Calculated properties

orthorhombic CoNiGeSi (Pmn21), -2.25% uniaxial strain along [100] / PBE / longest distance from Si to its first shell of neighbours 2.722 Å
CoNi3Si8 (R-3m), +3.38% shear strain between [1-100] and [11-20] / PBE (remark: doubtful: the result may have an error that comes from the set-up or the analysis) / longest distance from Si to its first shell of neighbours 2.705 Å